Computed values

With DFT-PBEsol, we obtain for W$_{3}$BC$_{3}$ (space group Imm2) a cell volume per atom of 9.9 Å3/atom.
Calculations on Ti$_{3}$O (space group R32) (under 4 GPa pressure) with DFT (r2SCAN) yield a density of states N(E) averaged over approximately E$_{F}$ ± 0.4 eV of 0.658 states/eV per atom.